First-principles data

According to PBE+D3(BJ), SnHfS2Se2 (P2/m, monoclinic) (biaxially strained by +1% in the (100) plane) has a cell parameter a of 5.876 angstrom, a b-axis lattice constant of 3.731 angstrom, a cell parameter along the c axis of 6.621 angstrom, a ρ_calc of 5.950 g/cm³, an average nearest-neighbor distance ⟨dNN⟩ of 2.620 angstrom and a shortest bond length from Hf to its first coordination sphere of 2.553 angstrom.

At the PBE+U level, thulium orthoferrite (Cc, monoclinic) shows a cell parameter a of 10.48 angstrom, a b-axis lattice constant of 6.051 angstrom, a cell parameter along the c axis of 11.76 angstrom and a cell angle beta (conventional cell) of 90.10 degrees.

At the r2SCAN+D3(BJ) level, VNb2TaO10 (Pm, monoclinic) (uniaxially strained by -0.75% along [100]) shows a cell parameter a of 6.517 angstrom, a b-axis lattice constant of 3.756 angstrom, a cell parameter along the c axis of 6.780 angstrom, a ρ_calc of 5.780 g/cm³, an average nearest-neighbor distance ⟨dNN⟩ of 1.816 angstrom and a shortest bond length from Ta to its first coordination sphere of 1.808 angstrom.

According to DFT (PBEsol), strontium titanate (P4mm, tetragonal) has a cell parameter a of 3.894 angstrom, a cell parameter along the c axis of 3.905 angstrom, a ρ_calc of 5.146 g/cm³ and an average nearest-neighbor distance ⟨dNN⟩ of 2.080 angstrom. As measured, SrTiO3 (Pm-3m) has a density of 5.122 g/cm³ (293 K).